compound; symmetry; system; theory; remark; result
orthorhombic CsAlH2; No. 63; -; r2SCAN; -; "lattice parameter a 6.090 Å; unit-cell parameter b 12.90 Å; cell length c 4.864 Å; crystal density 2.814 g/cm3; ⟨dNN⟩ 2.007 Å; average bond length from Al to its 2 closest atoms 1.671 Å"
cubic VMnFeGa; No. 216; -; r2SCAN; doubtful; "lattice parameter a 5.970 Å; crystal density 7.224 g/cm3; ⟨dNN⟩ 2.585 Å; shortest interatomic distance 2.585 Å"
Mo3Te4; R-3; Mn substituting for Mo, 1 in 12; r2SCAN; -; "lattice parameter a 10.38 Å; cell length c 11.80 Å; average distance from the dopant site to its 9 nearest neighbors 2.663 Å; per-atom volume change ΔV/V0 -1.554 %"
trigonal BaAlP2O8; No. 164; tellurium-for-phosphorus substitution (TeP), 25% Te-doped; r2SCAN; -; "lattice parameter a 5.045 Å; cell length c 7.507 Å; average distance from the dopant site to its 4 nearest neighbors 1.811 Å; per-atom volume change ΔV/V0 2.005 %"
orthorhombic AuSb; No. 62; -; PBEsol; -; "lattice parameter a 8.180 Å; unit-cell parameter b 3.815 Å; cell length c 5.596 Å; crystal density 12.12 g/cm3; ⟨dNN⟩ 2.824 Å; shortest interatomic distance 2.824 Å"
monoclinic SrZnC2N4; No. 11; selenium-for-nitrogen substitution (SeN) (site 2 of 3), 1/16 substitution; HSE06; -; "lattice parameter a 3.772 Å; unit-cell parameter b 6.499 Å; cell length c 10.06 Å; average distance from the impurity site to its closest neighbour 1.916 Å; per-atom volume change ΔV/V0 4.006 %"
rhombohedral LiOsF6; No. 148; chlorine-for-fluorine substitution (ClF), 4.17% Cl-doped; r2SCAN; -; "lattice parameter a 5.159 Å; cell length c 13.75 Å; average distance from the dopant site to its 2 nearest neighbors 2.356 Å; per-atom volume change ΔV/V0 6.331 %"
monoclinic RbCaBrI2; No. 11; selenium-for-bromine substitution (SeBr), 1/6 substitution; HSE06; -; "lattice parameter a 9.531 Å; unit-cell parameter b 4.701 Å; cell length c 9.992 Å; average distance from the impurity site to its closest neighbour 2.829 Å; per-atom volume change ΔV/V0 1.046 %"